Mo2N5Rb3 (R-3c), spin polarization neglected; HSE06 hybrid DFT; energy of formation -0.37 eV per atom
In3S3Se (R3m); r2SCAN+rVV10; energy of formation -0.69 eV per atom
BGaV2 (P63/mmc); DFT (PBEsol); energy of formation -0.40 eV per atom
HfS3Sn (P21/c); r2SCAN+rVV10; energy of formation -1.27 eV per atom
BCoO3 (R-3c); r2SCANh; energy of formation -1.95 eV per atom
Ga4GeNb4O48Sb4Sc4Ti7 (Cm); r2SCAN meta-GGA; energy of formation -2.73 eV per atom
GdMnCu4 (F-43m); r2SCAN meta-GGA; energy of formation -0.12 eV per atom
PtTiO4 (P21/m); r2SCAN meta-GGA; energy of formation -1.92 eV per atom
N6Ta4Ti (P6322); r2SCAN meta-GGA; energy of formation -1.47 eV per atom
As4Mg (P41212); r2SCAN+rVV10; energy of formation -0.30 eV per atom [experiment: formation enthalpy = -126 kJ/mol, or -0.261 eV/atom (298 K)]
ScSiSe (P4/nmm); r2SCAN meta-GGA; energy of formation -1.12 eV per atom
half-Heusler BiLuNi (F-43m); r2SCAN meta-GGA; energy of formation -0.69 eV per atom
Mg2O12Si5 (C222); r2SCAN meta-GGA; energy of formation -2.98 eV per atom
Ag3Cs2GaTe4 (Ibam); r2SCAN+rVV10; energy of formation -0.65 eV per atom
hexagonal cadmium telluride; r2SCAN meta-GGA; energy of formation -0.57 eV per atom [experiment: CdTe (zincblende, F-43m): formation enthalpy = -100 kJ/mol]
Al4Ba (I4/mmm); r2SCAN meta-GGA; energy of formation -0.28 eV per atom [experiment: formation enthalpy = -28 kcal/mol (298 K)]